Simulation summary

[ωB97X-D3(BJ)] reactant complex of the gas-phase oxidative addition MoHCp(CO)2 + N2H4 → MoH(NH2)2Cp(CO)2, S = 0: N-N distance (bond that the reaction breaks) = 1.43 Å, N-N Mayer bond order (bond that the reaction breaks) = 1.07, Mo-N distance (shorter bond that the reaction forms) = 2.26 Å, Mo-N Mayer bond order (shorter bond that the reaction forms) = 0.42, Mo-N distance (longer bond that the reaction forms) = 3.14 Å, Mo-N Mayer bond order (longer bond that the reaction forms) = 0.00